CaBePCl (P-3m1) by r2SCAN => energy of formation -1.53 eV per atom